When Rb2TlI3 (Immm) (-1.5% biaxial strain in the (001) plane) is calculated with GGA-PBEsol, the frequency of the lowest Γ-point optical mode (negative values denote imaginary frequencies) is 26.50 cm^-1. When tetragonal BaMgO2 (#129) is calculated with AM05 (remark: doubtful: the cell is unstable against strain in DFT), the elastic constant C11 is 97.28 GPa, the elastic constant C12 is 170.1 GPa, the elastic constant C13 is 41.94 GPa, the elastic constant C33 is 166.6 GPa and the elastic constant C44 is 39.75 GPa. When orthorhombic LaYGe2 (#38) is calculated with r²SCAN, the electron-phonon coupling constant λ is 0.462 and the electronic MFP λe (T = 300 K) is 4.159 nm. When tetragonal ordered TaNbGe0.5Si0.5 (#99) is calculated with PET-OMat-S (machine-learned potential), the E_f is -0.3 eV/atom. When Ba2PSbO6 (Fm-3m) is calculated with GGA-PBEsol, the calculated lowest direct bandgap is 2.849 eV. We ran PET-OMAD-S (machine-learned potential) on tetragonal WCu2Al (#123) (remark: doubtful: it relaxed to a cell whose proportions differ from the given one's by over 8%) and found that its elastic constant C44 is 116.7 GPa, its νH is 0.323, its polycrystalline P-wave velocity is 4.865 km s⁻¹, its transverse acoustic velocity vT in polycrystalline form is 2.486 km s⁻¹ and its Debye temperature from elastic wave velocities is 351.3 K. When tetragonal RbLiS (#129) is calculated with PET-OMAD-S (machine-learned potential), the polycrystalline shear modulus in the Voigt-Reuss-Hill approximation is 17.54 GPa, the isotropic Young's modulus in the Voigt–Reuss–Hill (VRH) scheme is 43.01 GPa, the elastic constant C11 is 57.21 GPa, the elastic constant C12 is 8.94 GPa, the elastic constant C13 is 16.67 GPa and the elastic constant C33 is 38.48 GPa. We ran GGA-PBEsol on trigonal ordered Hf1.5Ti0.5CSi (#156) and found that its bulk resistivity at room temperature is 21 micro-ohm cm. When trigonal MoAlGe (#153) is calculated with GGA-PBEsol (remark: without LO-TO splitting), the maximum zone-center phonon frequency (no LO-TO splitting) is 365 cm^-1. When Mg3HgS4 (P-43m) is calculated with r²SCAN, the orientationally averaged effective hole mass (harmonic average) is 0.584 m0, the polycrystalline shear modulus in the Voigt-Reuss-Hill approximation is 19.54 GPa, the isotropic Young's modulus in the Voigt–Reuss–Hill (VRH) scheme is 52.91 GPa, the elastic constant C11 is 74.55 GPa and the elastic constant C12 is 52.99 GPa. When tetragonal ordered CdS0.75Se0.25 (#139) is calculated with LAK, the E_f is -0.8 eV/atom. When monoclinic RbSnInBr4Cl2 (#5) (-2.4% biaxial strain parallel to (001)) is calculated with r²SCAN, the a is 6.956 Å, the cell parameter along the b axis is 12.59 Å, the unit-cell parameter c is 7.601 Å, the calculated density is 3.548 g cm⁻³, the average distance from each atom to its closest neighbor is 2.719 Å and the d_min(Rb–first shell) is 3.255 Å.